formula & space group & theory & g(E_F) [per eV per atom] \\
\hline
La3Rh2Ge4 & C2/m & r2SCAN & 0.45 \\